First-principles data

According to r2SCAN+rVV10, a (114)-oriented LaVO$_{4}$ surface (No. 88) has a surface energy per unit area of 1.04 J/m^2.
At the DFT (r2SCAN) level, a (001)-oriented BaSr$_{3}$Ga$_{2}$Nb$_{2}$O$_{12}$ surface (No. 132) shows a surface energy per unit area of 1.25 J/m^2.
According to r2SCAN+rVV10, a (101)-oriented Ba$_{2}$PdH$_{4}$ surface (No. 139) (remark: perhaps lowered by a distortion) has a surface energy per unit area of 0.67 J/m^2.
According to DFT (r2SCAN), a (001)-oriented La$_{4}$O$_{4}$TeSe surface (No. 123) (same facet, different termination) (remark: may be polar) has a surface energy per unit area of 1.66 J/m^2.
At the DFT (r2SCAN) level, a (031)-oriented Ti$_{3}$TaO$_{3}$N surface (No. 38) shows a surface energy per unit area of 2.08 J/m^2.
According to DFT (r2SCAN), a (010)-oriented Nb$_{2}$MoO$_{8}$ surface (No. 1) has a surface energy per unit area of 0.58 J/m^2.
According to r2SCAN+rVV10, a (310)-oriented La$_{3}$CBi surface (No. 221) (remark: perhaps lowered by a distortion) has a surface energy per unit area of 0.88 J/m^2.
According to r2SCAN+rVV10, a (100)-oriented BiCo$_{2}$SbS$_{2}$ surface (No. 4) (non-spin-polarized) has a surface energy per unit area of 1.13 J/m^2.
At the r2SCAN+U level, a (103)-oriented Cu$_{2}$Be$_{3}$O$_{5}$ surface (No. 119) (remark: may be polar) shows a surface energy per unit area of 1.41 J/m^2.
At the r2SCAN+rVV10 level, a (132)-oriented HgBe$_{4}$S$_{5}$ surface (No. 82) shows a surface energy per unit area of 0.70 J/m^2.
According to DFT (r2SCAN), a (10-11)-oriented Ti$_{3}$WC$_{4}$ surface (No. 194) has a surface energy per unit area of 2.96 J/m^2.
At the DFT (r2SCAN) level, the (105) surface of La2ZnO4 (I4/mmm) shows a surface energy per unit area of 0.85 J/m^2.